First-principles data

Crystal, Space group, System, Method, Remark, Result
Rh4Fe, "I4/mmm, No. 139", -, r2SCAN meta-GGA, not the ground state, a 2.696 Å; length of lattice vector c 18.60 Å
MgTiCu4In2, P4/mmm, "Sc substituting for Ti, 1 in 4", r2SCAN meta-GGA, -, a 4.443 Å; length of lattice vector c 6.255 Å; mean dopant–neighbour distance over the 8 closest atoms 2.745 Å; relative change in mean atomic volume 1.109 %